When neutral Ni on the Zr site (Ni_Zr) (site 3 of 3) in Zr5Ni2 (P-1) (simulation box of 28 atoms) is calculated with r²SCAN, the mean outward shift of the defect site's first shell of neighbours is -0.709 Å and the largest shift of a host atom is 1.198 Å.
When the neutral Ta vacancy (Vac_Ta) (site 1 of 2) in Ta4VMoC4 (P-1) (simulation box of 30 atoms) is calculated with BEEF-vdW, the density of states within about 0.4 eV of the Fermi level is 0.436 states/eV per atom.
We ran r²SCAN on a neutral Br interstitial in Li5NBr2 (Immm) (40-atom cell) and found that its net spin moment of the cell is 1 μB and its largest spin moment on one atom is 0.681 μB.
We ran PBEsol on NaBTiO4 (I-4) and found that its elastic constant C33 is 108.2 GPa, its elastic constant C44 is 26.50 GPa, its Poisson's ratio (Hill average) is 0.265, its longitudinal speed of sound in a polycrystal is 6.214 km/s, its transverse speed of sound in a polycrystal is 3.512 km/s and its elastic Debye temperature is 498.5 K.
When La2Ni4AgP3 (P-4m2) is calculated with SCAN+rVV10, the density of states within about 0.4 eV of the Fermi level is 0.538 states/eV per atom.
We ran PBEsol on SiCN2 (Pmn21) and found that its hole mass (harmonic mean over directions) is 0.542 m_e and its energy of mixing from CN and SiN in the Pnnm structure is 250.4 meV/atom.
When a Ge substitutional on In (Ge_In) in ordered In0.5Al0.5P (I-42d) (site fraction 1/8) is calculated with HSE06 (remark: doubtful: it includes the strain energy of another functional's geometry), the substitution energy is 1.61 eV.
When the W4B3 (1 1 0) surface (C2/m) (slab thickness = 11.8 Å) is calculated with HSE06 (remark: doubtful: it includes the strain energy of another functional's geometry), the surface energy is 3.88 J/m2.
We ran r²SCAN on a (110) thin film of Ca3Pd2Au (about 7 Å thick, with silver in place of the outermost gold) and found that its work function is 3.12 eV.
We ran HSE06 on neutral Pt on the Ag site (Pt_Ag) in ZrPt6Ag (P4/mmm) (simulation box of 32 atoms) and found that its density of states within about 0.4 eV of the Fermi level is 0.633 states/eV per atom.
We ran r²SCAN on SnGeSi2O8 (P1) and found that its density is 3.166 g/cm³, its mean distance to the nearest neighbour is 1.676 Å, its lattice constant a is 5.175 Å, its lattice constant b is 5.213 Å, its lattice constant c is 7.302 Å and its mean distance from Ge to its 4 nearest neighbours is 1.745 Å.
When the Ba3LaO4 (0 1 0) surface (C2/m) (slab thickness = 5.7 Å) is calculated with BEEF-vdW (remark: doubtful: it includes the strain energy of another functional's geometry), the surface energy is 0.76 J/m2.